DFT results

PtAu₂ (space group C2/m) was studied in SevenNet-l3i5 (machine-learned potential) (remark: without LO-TO splitting), where its highest-frequency Γ mode without LO–TO splitting equals 135 cm^-1.
Within PBEsol, Mg3SnO (space group Pm-3m) (remark: without LO-TO splitting) is found to have a highest-frequency Γ mode without LO–TO splitting of 322 cm^-1.
Within HSE06+D3(BJ), Nb₂O₂IBr₃ (space group P1) (uniaxial strain ∥ [010]: +1%) (remark: without LO-TO splitting) is found to have a highest-frequency Γ mode without LO–TO splitting of 532 cm^-1.
Sn₂GeS₅Se (space group P3m1) (constrained to the Sn₂PtS₅Se lattice) was studied in rVV10 (remark: without LO-TO splitting), where its highest-frequency Γ mode without LO–TO splitting equals 328 cm^-1.
CrMo₃Ru₂ (space group R3̄m) (+2.4% biaxial strain in (112̄0), no Poisson relaxation) was studied in HSE06 (remark: without LO-TO splitting), where its highest-frequency Γ mode without LO–TO splitting equals 361 cm^-1.
BaPbBO₃Br (space group P3) ((0001) biaxial strain, ε = +2.4%) was studied in PBEsol (remark: without LO-TO splitting), where its highest-frequency Γ mode without LO–TO splitting equals 1181 cm^-1.
Within MACE-MPA-0 (machine-learned potential), La₃C (space group R3̄m) (remark: without LO-TO splitting) is found to have a highest-frequency Γ mode without LO–TO splitting of 227 cm^-1.
Within PBEsol, Rb₂InScS₄ (space group P3̄m1) (remark: without LO-TO splitting) is found to have a highest-frequency Γ mode without LO–TO splitting of 339 cm^-1.